Calculated properties

With r²SCAN+rVV10, we obtain for the (110) surface of CdIn6As4Se4 [F-43m] a surface energy of 0.7 J/m2. Calculations on MgMn2F6 [R3, #146] with r²SCAN+U yield a shear modulus of 24 GPa and a Young's modulus of 62 GPa. With r²SCAN+rVV10, we obtain for ScInSe2 [R-3m, #166] an energy of formation of -1.4 eV/atom. Calculations on KSnSb [R3m, #160] (temperature: 600, bands: hse06, carriers: electrons, doping: 19) with strained cells' levels (r²SCAN, without spin-orbit coupling) yield an electrons' deformation potential of 2.1 eV. With DFT-r2SCAN, we obtain for Pt2IrTeSe5 [Pm, #6] a net moment of 0.0 μB/atom. Calculations on ThAgPO [P4/nmm, #129] with DFT-r2SCAN yield a net moment of 0.0 μB/atom. With DFT-PBEsol, we obtain for Tb2Ni6GaAl9 [P6/mmm] a shear modulus of 81 GPa and a Young's modulus of 200 GPa. With DFT-r2SCAN, we obtain for a (10-12)-oriented BaZrSb2O6 surface [P-3m1, #164] a surface energy of 0.3 J/m2. With DFT-HSE06, we obtain for CdAl2SiN4 [Pmn21, #31] a calculated band gap of 3.8 eV. With DFT-r2SCAN, we obtain for Mo2O [I41/amd, #141] a root-mean-square Fermi velocity of 4.26 10⁵ m/s, a plasma frequency along a of 5.25 eV, a plasma frequency along b of 5.25 eV and a plasma frequency along c of 3.86 eV. With r²SCAN with independent particles and G0W0's gap, we obtain for Ta2O3Cl3 [Amm2, #38] (gap: G0W0, wavelength: 428, thickness: 500) an absorption coefficient at 428 nm of 0.49 per μm, a limiting solar efficiency of a film 500 nm thick of 3.6 % and an electronic permittivity by independent particles of 3.52. Calculations on a (100)-oriented LiMgMn2GeAs surface [Pmm2, #25] with DFT-r2SCAN yield a surface energy of 0.8 J/m2. With phonons at Γ and the response to a field (r²SCAN), we obtain for ZnSb2 [Pna21, #33] (temperature: 900, bands: hse06, carriers: electrons, doping: 19) a static permittivity, as AMSET was given it of 13.6 and a polar phonon's effective energy of 19 meV. Calculations on NaAg2Tl [Pmma] with DFT-r2SCAN yield a bulk modulus of 37 GPa. With DFT-r2SCAN, we obtain for CoPt2 [I41/amd, #141] an energy of formation of -0.1 eV/atom. With DFT-r2SCAN, we obtain for MnFeNiSi [F-43m, #216] a net moment of 1.2 μB/atom.